Computed values

With DFT-r2SCAN, we obtain for Ti8Nb2Ir (C2/m) a sizes of spin moments (with spin-orbit coupling, Nb) of 0.28 μB. Calculations on cubic Gd$_2$Ge$_2$O$_7$ with DFT-r2SCAN yield a mean Bader basin volume (Gd) of 13.7 Å³, a mean Bader basin volume (Ge) of 6.3 Å³ and a mean Bader basin volume (O) of 12.2 Å³. Calculations on LaHfRh$_2$ (Cmcm) with DFT-r2SCAN yield an interband ε2 (3 eV) of 14 and an interband ε2 (5 eV) of 11. With DFT-r2SCAN, we obtain for La3NiCu2 (Pnma) an electrons per atom (filled shells, La 5d) of 2.4, a band centre from the Fermi level (filled shells, La 5d) of -1.73 eV, an electrons per atom (filled shells, La 4f) of 0.2, a band centre from the Fermi level (filled shells, La 4f) of -1.58 eV, an electrons per atom (filled shells, Ni 3d) of 8.8 and a band centre from the Fermi level (filled shells, Ni 3d) of -1.88 eV. With r2SCAN+rVV10, we obtain for Ta$_2$NbTe$_2$S$_4$ (P3m1) a sizes of spin moments (with spin-orbit coupling, Ta) of 0.26 μB, a sizes of spin moments (with spin-orbit coupling, Nb) of 0.35 μB and a net spin moment (with spin-orbit coupling) of 0.35 μB per formula unit. Calculations on La$_3$Pd$_2$Au$_3$ (Cmcm) with DFT-r2SCAN yield an interband ε2 (3 eV) of 11 and an interband ε2 (5 eV) of 6.8. Calculations on CsKSnO$_3$ (C2/c) with DFT-r2SCAN yield an energy above hull of 0.0 meV/atom, a cohesive energy of 4.00 eV/atom, a density of 4.80 g/cm³ and a formation energy with spin-orbit coupling of -1.778 eV/atom. With DFT-r2SCAN, we obtain for Ba2IrPdAl4 (Amm2) an electrons per atom (filled shells, Ba 5p) of 6.0, a band centre from the Fermi level (filled shells, Ba 5p) of -13.89 eV, an electrons per atom (filled shells, Ir 5d) of 8.3, a band centre from the Fermi level (filled shells, Ir 5d) of -2.76 eV, an electrons per atom (filled shells, Pd 4d) of 9.4 and a band centre from the Fermi level (filled shells, Pd 4d) of -3.75 eV. With r2SCAN+rVV10, we obtain for KAc$_5$Se$_8$ (I-4) a band centre from the valence band top (filled shells, Se 4p) of -1.58 eV. With DFT-r2SCAN, we obtain for TbRuB$_2$ (Pnma) a bulk modulus of 193 GPa. Calculations on Yb2FeC4 (Ibam) with DFT-r2SCAN (remark: metallic, and in good metals electrons carry most of the heat) yield a bulk over shear modulus of 1.85, a longitudinal sound speed of 4.66 km/s, a transverse sound speed of 2.61 km/s, a mean sound speed of 2.91 km/s, a Debye temperature of 369 K and a minimum lattice thermal conductivity of 1.0 W/(m K). With r2SCAN+rVV10, we obtain for As$_2$S$_5$ (Fdd2) an elastic constant (C44) of 2.3 GPa, an elastic constant (C55) of 3.5 GPa and an elastic constant (C66) of 16.6 GPa. With DFT-r2SCAN, we obtain for Mn(BH$_4$)$_2$ (P-4n2) a theoretical band gap of 3.6 eV. With DFT-r2SCAN, we obtain for BaRhPuO$_6$ (P-31c) an energy above hull of 99 meV/atom, a cohesive energy of 5.32 eV/atom, a density of 6.74 g/cm³ and a formation energy with spin-orbit coupling of -2.304 eV/atom. Calculations on CsRbAs (Pmma) with DFT-HSE06 yield a theoretical least direct gap of 0.21 eV. With DFT-r2SCAN, we obtain for VW$_2$ (I4/mmm) (remark: metallic, and in good metals electrons carry most of the heat) an electronic thermal conductivity by Wiedemann Franz at 300 K of 160 W/(m K), a bulk over shear modulus of 2.50, a longitudinal sound speed of 5.26 km/s, a transverse sound speed of 2.69 km/s, a mean sound speed of 3.01 km/s, a Debye temperature of 364 K and a minimum lattice thermal conductivity of 0.98 W/(m K).